hybrid DFT (HSE06) gives tetragonal Hf2WB2 [No. 127] (remark: doubtful: it includes the strain energy of another functional's geometry) a ΔHf of -0.59 eV/atom. hybrid DFT (HSE06) gives orthorhombic In2Au4SbBi [No. 69] (remark: doubtful: it includes the strain energy of another functional's geometry) a ΔHf of -0.06 eV/atom. DFT (PBEsol) predicts that ScY2Ga2N5 [R3m] has a ΔHf of -1.05 eV/atom. DFT (r2SCAN) predicts that orthorhombic ordered Sc0.5Ga0.5N [No. 65] has a ΔHf of -1.14 eV/atom. r2SCAN+SOC predicts that tetragonal Ti3WRu4 [No. 123] (remark: doubtful: it includes the strain energy of another functional's geometry) has a ΔHf of -0.56 eV/atom. DFT (LDA) gives CaMg2Pt2 [I4/mmm] a ΔHf of -0.77 eV/atom. hybrid DFT (HSE06) predicts that tetragonal Mg2SiS4 [No. 121] has a ΔHf of -1.23 eV/atom. hybrid DFT (HSE06) predicts that HfGaAs [P4/nmm] (remark: doubtful: it includes the strain energy of another functional's geometry) has a ΔHf of -0.64 eV/atom. DFT (PBEsol) predicts that orthorhombic ZrCuPdAu [No. 47] has a ΔHf of -0.28 eV/atom. PET-MAD-S 1.6 (machine-learned potential) predicts that hexagonal CsCaScF6 [No. 174] has a ΔHf of -3.88 eV/atom. hybrid DFT (HSE06) gives trigonal CsYS2O8 [No. 164] a ΔHf of -2.29 eV/atom. MACE-MPA-0 (machine-learned potential) gives tetragonal PbNbNO2 [No. 108] (remark: doubtful: it relaxed to a cell whose proportions differ from the given one's by over 8%) a ΔHf of -1.52 eV/atom.